formula & symmetry & case & theory & remark & result \\
\hline
Cu$_{2}$HgZrSe$_{2}$Te$_{2}$ & Fmm2 & - & PBEsol & - & volume per atom 26.4 Å^3/atom \\
NbNiGe & P4/nmm & - & PBEsol & - & resistivity–mean free path product in the basal plane 17.00 10⁻¹⁶ Ω m²; out-of-plane (c-axis) ρλ product 7.363 10⁻¹⁶ Ω m²; Voigt-Reuss-Hill Poisson ratio ν$_{VRH}$ 0.320; longitudinal sound speed in the polycrystalline material 5.983 km s⁻¹; shear sound speed (polycrystalline) 3.081 km s⁻¹; Debye temperature from elastic constants 425.8 K \\
intermetallic Al$_{8}$Ga & I4/mmm & - & PET-MAD-S 1.6 (machine-learned potential) & - & formation energy 0.02 eV atom⁻¹ \\
CaMn2As2 & P-3m1 & +3% biaxial strain in the (0001) plane, other dimensions held & TM & not the ground state & density of electronic states g(E) within roughly 0.2 eV on either side of the Fermi level 0.770 states/eV per atom; spin polarization near the Fermi level -25.03 %; maximum atom-resolved spin moment 2.892 μB \\